Computed values

| formula | system | theory | remark | result |
|---|---|---|---|---|
| CHCHNH adsorbed on Co/Si-terminated CoSi2(110) | - | optB88-vdW//rev-vdW-DF2 | the same calculation in rev-vdW-DF2 missed its lab check | reaction energy to form it from the gases CH₄, NH₃ and H₂ 1.38 eV |
| CH₂CH₂OH* on C₂H₅-precovered Ru(0001), 4.9 C₂H₅ nm⁻² | supercell area of 1.02 nm² | RPBE//rev-vdW-DF2 | the same calculation in rev-vdW-DF2 missed its lab check on clean surfaces; the layer has a lower arrangement that the search missed; the search may have missed a lower arrangement of the layer | reaction energy to form it from the gases CH₄, H₂O and H₂ 3.42 eV; change in adsorbate binding energy from the clean surface (positive = weakened, negative = strengthened) 0.92 eV |
| interstitial H near the interface of amorphous La2O3 on amorphous SiO2 | 1.6 Å into the amorphous La2O3 from interface 1, bonded to 1 La + 1 O at charge +1, bonded to 3 La at charge -1, Fermi level at the VBM of amorphous La2O3, against H2 molecules | HSE06 | one site in one model; its depth differs with its charge; not checked against measurements | formation energy of the defect with charge q = +1 -3.00 eV |
| SiHCl₂/CoSi(100) (Co/Si termination, acac precoverage 2.6 × 10¹⁴ cm⁻²) | 1.56 nm² cell, acac: acetylacetonate | rev-vdW-DF2 | this method missed its lab check on clean surfaces | reaction energy to form it from the gases HCl, SiH₄ and H₂ -2.61 eV |
| single Ge vacancy in the near-interface region of Al₂O₃ on (001)-oriented Ge | 7.6 Å from interface 1 into the Ge, upper (001) Ge face in contact with Al₂O₃, 4×Ge bonds at the site, E_F at Ge valence-band top, chemical potential from Ge | r2SCAN | one site in one model; not converged with the cell's size; not checked against measurements | formation energy of the defect with charge q = 0 2.56 eV; formation energy of the defect with charge q = -1 2.39 eV; formation energy of the defect with charge q = -2 2.36 eV |
| substitutional tungsten (W_Hf) near the interface in an amorphous HfO₂-on-SiO₂ stack, both layers amorphous | 0.3 Å into the amorphous HfO2 from interface 2, at a site bonded to 7 O, Fermi level at the VBM of amorphous HfO2, against bcc W and hcp Hf | HSE06 | one site in one model; a hybrid's energy for a metal is a doubtful reference; not checked against measurements | formation energy of the defect with charge q = 0 6.24 eV; formation energy of the defect with charge q = -1 10.30 eV |
| Rh(C₂H₄) adsorbate on the RhAl(110) slab with mixed Al–Rh termination and a pre-existing adlayer of 5.9 AlCl units per nm² | supercell area of 1.01 nm² | optB88-vdW//rev-vdW-DF2 | the same calculation in rev-vdW-DF2 missed its lab check on clean surfaces; an adsorbed state may be short-lived | formation energy referenced to solid Rh and gas-phase CH₄ and H₂ 0.24 eV; change in adsorbate binding energy from the clean surface (positive = weakened, negative = strengthened) -1.65 eV |
| substitutional hafnium (Hf_In) near the interface in an amorphous HfO₂-on-In₃GaZn₂O₈ stack, both layers amorphous | 0.8 Å into the amorphous In3GaZn2O8 from interface 2, at a site bonded to 6 O, Fermi level at the VBM of amorphous In3GaZn2O8, against hcp Hf and tetragonal In | r2SCAN | one site in one model; not checked against measurements | formation energy of the defect with charge q = +1 -6.99 eV |
| adsorbed CCOH on Al/Ru-terminated RuAl(110) | - | optB88-vdW//rev-vdW-DF2 | the same calculation in rev-vdW-DF2 missed its lab check | reaction energy to form it from the gases CH₄, H₂O and H₂ 3.04 eV |
| AlH(CH₃)/NiAl(110) (Al/Ni termination, acac precoverage 2.4 × 10¹⁴ cm⁻²) | 1.64 nm² cell, acac: acetylacetonate | RPBE//rev-vdW-DF2 | the same calculation in rev-vdW-DF2 missed its lab check on clean surfaces | formation energy from bulk Al and gaseous CH₄ -0.07 eV |
| BHOC(CF3)(CHC(CF3)(O)) adsorbed on Ir(100) | - | RPBE//rev-vdW-DF2 | the same calculation in rev-vdW-DF2 missed its lab check | formation energy w.r.t. BH₃(g), H₂O(g), CH₄(g), HF(g) and H₂(g) 9.46 eV |
| atomic H adsorbed on Ni/Si-terminated NiSi(111) precovered with 1.3 (EtCp) per nm² | supercell area of 1.54 nm² | optB88-vdW//rev-vdW-DF2 | the same calculation in rev-vdW-DF2 missed its lab check on clean surfaces | formation energy referenced to gas-phase H₂ -0.64 eV |